compound	symmetry	system	functional	remark	electron effective mass [m_e]	observed
La2GeCl2	R-3m, rhombohedral	(0001) plane strained biaxially by +0.8%	HSE06+D3	-	0.41	-
La2TaNbO8	P2, monoclinic	+0.75% shear deformation between [100] and [010]	HSE06 hybrid DFT	-	2.57	-
Au2CO3	P21/m, monoclinic	-	r2SCAN meta-GGA	-	0.85	-
AlGaNb2O8	Cm, monoclinic	uniaxial strain ∥ [001]: +1%	r2SCAN meta-GGA	doubtful	1.44	-
BeCd3Se2Te2	Pmm2	-	rSCAN	-	0.12	-
GaBr2I	C2/m, monoclinic	at the lattice parameters of ScBr2I	vdW-DF	-	0.41	-
SeBr3	Cm	on the lattice of TeBr3	TASK	doubtful	2.46	-
Cs4Mg2Cd2Sb3As	Fmm2, orthorhombic	-	mBJ	-	0.25	-
CuCd2GaS4	Pmn21, orthorhombic	-	mBJ	-	0.23	-
Bi2WO6	Aea2	-	DFT (PBEsol)	doubtful	1.64	-
LaSn2BiO6	R-3, rhombohedral	+1.5% [11-20] uniaxial strain, lateral dimensions fixed	optB88-vdW	-	0.70	-
α-V2O5	-	-	r2SCAN+D3(BJ)	-	2.74	-
InGa3PSb3	Amm2, orthorhombic	-	TASK	-	0.06	-
Sr3Al2O6	I4/mmm, tetragonal	(100) plane strained biaxially by +2.4%	DFT (PBEsol)	-	0.52	-
Li2ThBi2	P-3m1, trigonal	-	r2SCAN meta-GGA	-	0.46	-
RbAuF6	R-3m	-	rSCAN	doubtful	3.41	-
C5H5ClIN	P21/m, monoclinic	uniaxial strain ∥ [001]: -1.5%	r2SCAN+D3(BJ)	doubtful	2.72	-
Ba3SrNb2O9	P-3m1, trigonal	uniaxial strain ∥ [11-20]: +2.4%	DFT (PBEsol)	doubtful: the result may have an error that comes from the set-up or the analysis	0.88	-
LiNbO3-type MgTiO3	R3c	+2.25% uniaxial strain along [1-100], other dimensions held	r2SCAN+rVV10	doubtful	1.97	-
C7H8S	P21, monoclinic	P = 4 GPa	rMS-RPBEl	doubtful	1.30	-
MgCdZn4O6	P3m1, trigonal	-	SCAN	-	0.20	-
Pb3MgS4	P4/mmm, tetragonal	(001) plane strained biaxially by +3%	SCAN	-	0.18	-
SrAl2SnO6	P-3m1, trigonal	-	vdW-DF3-opt2	-	0.37	-
C22H24S2	P-1	-	r2SCAN+rVV10	doubtful: the result may owe much to the strain of another method's geometry	4.26	-
Ba3CdO4	Cmmm, orthorhombic	-	MGGAC	-	0.39	-
MgZn3Se2Te2	Pmm2, orthorhombic	-	DFT (PBEsol)	-	0.10	-
RuFeP4	P2/m, monoclinic	(001) plane strained biaxially by -1%	DFT (PBEsol)	doubtful: the gap is so narrow that the bands may be inverted	1.16	-
Ag3TlHfS4	P-43m, cubic	-	DFT (PBEsol)	doubtful	0.50	-
K2NaGeOF5	I4mm, tetragonal	+2.25% biaxial strain parallel to (110), zero out-of-plane strain	DFT (PBEsol)	-	0.56	-
C10H10Br2N2	P-1, triclinic	P = 2 GPa	EV93	-	2.13	-
HfSeS	P-3m1	-	rev-vdW-DF2	doubtful: the gap is so narrow that the bands may be inverted	0.49	-
Bi2Se3	R-3, rhombohedral	-	DFT (PBEsol)	doubtful	0.31	Bi2Se3 (trigonal, R-3m): electron mass = 0.15 m_e (density-of-states)